DFT results

DFT-r2SCAN predicts that LaCoNiAs₂ in P4/nmm has a density of states within about 0.2 eV of the Fermi level of 0.517 states/eV per atom.

rev-vdW-DF2 predicts that Pt₃S₂Se₂Te₂ in P3m1 (+3% uniaxial strain along [11-20]) has a density of states within about 0.2 eV of the Fermi level of 0.339 states/eV per atom, an energy relative to the unstrained cell of 6.757 meV/atom and a uniaxial stress, positive in tension of 3.489 GPa.

DFT-PBEsol gives Ta₅WMo₄ in P4/mmm a density of states within about 0.2 eV of the Fermi level of 0.693 states/eV per atom.

DFT-r2SCAN predicts that Sc₂InO in R3̄m has a density of states within about 0.2 eV of the Fermi level of 0.301 states/eV per atom and a mean Fermi velocity of 5.038 10⁵ m/s.